DFT results

crystal; symmetry; functional; mean bond length at the Mg site for 12-fold coordination [Å]; mean bond length at the Al site for 12-fold coordination [Å]
MgAl2Nb6C3; Cm; r2SCAN; 3.030; 3.022